First-principles data

crystal; space group; system; functional; remark; result
Cs2PdCuCl6; I4/mmm; -; PBEsol; -; energy of formation -1.20 eV/atom
GaInSb2Se2Te4; No. 6; -; r2SCAN+D3(BJ); -; lowest optical phonon at the zone centre (negative if imaginary) 20.08 cm⁻¹
BaCaIn2AsP; C2/m; -; HSE06; -; volume 28.7 Å³/atom
RhSbV; No. 216; -; PBEsol; -; volume 18.0 Å³/atom
CHfSnZr; No. 164; -; HSE06; -; volume 17.6 Å³/atom
BiLa3O12Sc4; No. 1; -; PBEsol; -; "mean electronic relative permittivity 5.362; long-wavelength refractive index (mean over directions) 2.316"
KSeO2F; P21/m; -0.8% uniaxial strain along [100]; OFR2; -; volume 17.7 Å³/atom
BaCaLi2Sb2; No. 164; -; MACE-MPA-0 (machine-learned potential); -; lowest optical phonon at the zone centre (negative if imaginary) 70.09 cm⁻¹
NbSiW; No. 69; using the HfWSi cell parameters; LDA; -; density of states within about 0.2 eV of the Fermi level 0.857 states/eV per atom
BaPt4Cd; F-43m; on the lattice of BaPt4In; HSE06; without LO-TO splitting; top optical phonon 195 cm-1
cesium orthoborate (Cs3BO3); No. 176; -; r2SCAN; -; hole mass (harmonic mean over directions) 5.426 m_e
BaCaGe2O6; Fm-3m; -; MACE-MPA-0 (machine-learned potential); -; lowest optical phonon at the zone centre (negative if imaginary) -141.9 cm⁻¹
AgPS3; No. 71; -; r2SCAN; -; energy of formation -0.11 eV/atom
platinum(II) sulfate (PtSO4); No. 82; -; PBEsol; doubtful: two programs disagree under PBEsol; mean electron mass 3.64 m_e
C3HfTi2; No. 164; at a pressure of 15 GPa; r2SCAN; -; volume 12.2 Å³/atom
AlMg2Ti; No. 123; -; AM05; -; "density of states within about 0.2 eV of the Fermi level 0.590 states/eV per atom; mean Fermi velocity 3.737 10⁵ m/s"
AgNbNi2; No. 123; -; r2SCAN; -; lowest optical phonon at the zone centre (negative if imaginary) 110.4 cm⁻¹
ClFr2I5Mn; No. 107; -; LAK; doubtful: it includes the strain energy of another functional's geometry; energy of mixing from Fr2MnCl6 and Fr2MnI6 in the Fm-3m structure 7.901 meV/atom
Te4TiZr; No. 12; +2.4% [100] uniaxial strain; r2SCAN+D3(BJ); -; "density of states within about 0.2 eV of the Fermi level 0.308 states/eV per atom; energy relative to the unstrained cell 1.525 meV/atom; uniaxial stress, positive in tension 0.620 GPa"
Ga2HfN2Ti3; No. 156; -; r2SCAN+rVV10; doubtful: it includes the strain energy of another functional's geometry; energy of formation -1.34 eV/atom
Ga2N5Sc3; No. 166; using the Sc3In2N5 cell parameters; r2SCAN; -; "mean distance to the nearest neighbour 2.270 Å; mean distance from the Ga site to its 6 nearest neighbours 2.249 Å"
InRb2Te2Tl; No. 6; -; PET-OMat-S (machine-learned potential); -; "shear modulus (Hill average) 3.57 GPa; Young's modulus (Hill average) 9.67 GPa; highest zone-centre vibration of the computed cell 114.4 cm⁻¹; Poisson's ratio (Hill average) 0.355; longitudinal speed of sound in a polycrystal 1.845 km/s; transverse speed of sound in a polycrystal 0.876 km/s"
CdMgS4Zn2; No. 111; (001)-plane biaxial strain: +2%; PET-OMAD-S (machine-learned potential); -; volume 21.6 Å³/atom
Nb2PdTi3; No. 123; -; PBEsol; -; "elastic constant C33 218.2 GPa; elastic constant C44 51.74 GPa; Drude plasma energy (mean over directions) 4.811 eV; Drude plasma energy (in the basal plane) 5.538 eV; Drude plasma energy (along c) 2.846 eV; resistivity times mean free path, ρλ (mean over directions) 7.654 10⁻¹⁶ Ω m²"
I4K2NaRb; No. 10; -; PBEsol; -; "lowest optical phonon at the zone centre (negative if imaginary) 27.78 cm⁻¹; mean electronic relative permittivity 3.044; long-wavelength refractive index (mean over directions) 1.745"
La2GeCN4F2; C2/m; -; r2SCAN; -; energy of formation -1.57 eV/atom
GaIn2Se2Te; No. 156; uniaxially strained by +1.6% along [11-20], zero transverse strain; rVV10; -; lowest optical phonon at the zone centre (negative if imaginary) 13.77 cm⁻¹
AsO8SbScY; No. 119; -; LDA; -; volume 12.6 Å³/atom
Al3NiPt2; No. 160; -; HSE06; -; energy of formation -0.72 eV/atom
Zr6Cr3IrPt2; Cmmm; -; PBEsol; doubtful: it relaxed to a cell whose proportions differ from the given one's by over 8%; energy of formation -0.42 eV/atom
AlAs2BGaInN2; No. 1; -; HISS; -; volume 15.6 Å³/atom
AlC2Ga3O2; No. 42; -; PBEsol; doubtful; "mean electronic relative permittivity 6.366; long-wavelength refractive index (mean over directions) 2.523"